Pb<sub>4</sub>CaSe<sub>4</sub>S in I4/m | DFT-PBEsol | transverse speed of sound in a polycrystal: 2.010 km/s | elastic Debye temperature: 220.9 K
V4ReCu3As4 in I4mm | DFT-PBEsol | transverse speed of sound in a polycrystal: 1.915 km/s | elastic Debye temperature: 267.3 K
Ba2Ag2Cd2S5 in C2/m | DFT-PBEsol | transverse speed of sound in a polycrystal: 1.723 km/s | elastic Debye temperature: 201.3 K
Ta4W4TiRu in P-1 | PET-OMat-S (machine-learned potential) | transverse speed of sound in a polycrystal: 2.273 km/s | elastic Debye temperature: 297.4 K
AgKO<sub>2</sub> in C2/m | DFT-PBEsol | transverse speed of sound in a polycrystal: 1.965 km/s | elastic Debye temperature: 259.4 K
In<sub>2</sub>BaTe<sub>2</sub>Se<sub>2</sub> in C2 | DFT-PBEsol | transverse speed of sound in a polycrystal: 1.642 km/s | elastic Debye temperature: 168.9 K
Al<sub>2</sub>Ag<sub>2</sub>SeS<sub>3</sub> in C2 | PET-OMAD-S (machine-learned potential) | transverse speed of sound in a polycrystal: 2.038 km/s | elastic Debye temperature: 246.4 K
Al<sub>2</sub>PdRu in P4/mmm | DFT-PBEsol | transverse speed of sound in a polycrystal: 3.654 km/s | elastic Debye temperature: 509.1 K
CdPb3Se2STe in Cm | DFT-PBEsol | transverse speed of sound in a polycrystal: 1.246 km/s | elastic Debye temperature: 134.1 K
Hg<sub>2</sub>Mg<sub>4</sub>Te<sub>5</sub>S in P1 | PET-OMAD-S (machine-learned potential) | transverse speed of sound in a polycrystal: 1.476 km/s | elastic Debye temperature: 156.2 K
ScRbC<sub>2</sub>S<sub>2</sub>O<sub>4</sub> in P-1 | DFT-PBEsol | transverse speed of sound in a polycrystal: 2.266 km/s | elastic Debye temperature: 287.3 K
SnLa<sub>4</sub>Se<sub>2</sub>S in I4/mmm | DFT-PBEsol | transverse speed of sound in a polycrystal: 2.392 km/s | elastic Debye temperature: 260.2 K
MgSr<sub>2</sub>BaTe<sub>4</sub> in Cmmm | DFT-PBEsol | transverse speed of sound in a polycrystal: 1.998 km/s | elastic Debye temperature: 202.9 K
Li<sub>3</sub>Fr<sub>2</sub>I<sub>4</sub>Br in C2/m | PET-MAD-S 1.6+D3(BJ) (machine-learned potential) | transverse speed of sound in a polycrystal: 1.287 km/s | elastic Debye temperature: 128.0 K
Ga<sub>3</sub>BP<sub>4</sub> in P-4m2 | DFT-PBEsol | transverse speed of sound in a polycrystal: 3.961 km/s | elastic Debye temperature: 501.2 K
AuAg<sub>3</sub>La<sub>2</sub>Si<sub>4</sub> in C222 | PET-OMat-S (machine-learned potential) | transverse speed of sound in a polycrystal: 2.608 km/s | elastic Debye temperature: 319.3 K
CdScInO4 in Imma | MACE-MPA-0+D3(BJ) (machine-learned potential) | transverse speed of sound in a polycrystal: 2.812 km/s | elastic Debye temperature: 393.6 K
WMoTa<sub>10</sub> in C2/m | PET-MAD-S 1.6 (machine-learned potential) | transverse speed of sound in a polycrystal: 1.722 km/s | elastic Debye temperature: 221.4 K
NiPtW in P4/nmm | DFT-PBEsol | transverse speed of sound in a polycrystal: 2.399 km/s | elastic Debye temperature: 334.4 K
MgCd2ZnSSe3 in Pm | DFT-PBEsol | transverse speed of sound in a polycrystal: 1.937 km/s | elastic Debye temperature: 221.1 K
HgAgSr<sub>2</sub> in Amm2 | rev-vdW-DF2 | transverse speed of sound in a polycrystal: 1.376 km/s | elastic Debye temperature: 143.8 K
VLaO<sub>4</sub> in I4<sub>1</sub>/a, starting from the I41/a structure | DFT-r2SCAN | transverse speed of sound in a polycrystal: 3.036 km/s | elastic Debye temperature: 426.8 K
Ga<sub>2</sub>AlMo<sub>3</sub>Sb<sub>3</sub> in Fmm2 | MACE-MPA-0 (machine-learned potential) | transverse speed of sound in a polycrystal: 3.078 km/s | elastic Debye temperature: 393.2 K
Al<sub>2</sub>Li<sub>2</sub>S<sub>3</sub>Se in C2 | DFT-PBEsol | transverse speed of sound in a polycrystal: 2.853 km/s | elastic Debye temperature: 347.9 K